Calculated properties

Task: estimate the DFT-HSE06 result for the oxygen-vacancy–hydrogen complex near the interface of o-Hf₀.₅Zr₀.₅O₂(100) grown on a-SiO₂ (at a depth of 5.7 Å in amorphous SiO₂ from interface 1) (remark: one site in one model; a metastable level; the passivant doesn't stay bonded at the defect; includes a wider rearrangement of the stack; its depth differs with its charge; this method missed its lab check).
Answer: transition level above valence band of orthorhombic Hf0.5Zr0.5O2 (+3/+2) 3.45 eV